Calculated properties

WSi₂ (I4/mmm), freestanding (110) thin film (t = 1.14 nm), slab of 5 atomic layers, ordered N adlayer (5.6 atoms/nm²) on the top surface by PBEsol on rescaled r2SCAN geometries => N(E_F) per atom of the conductor 0.541 states/(eV atom)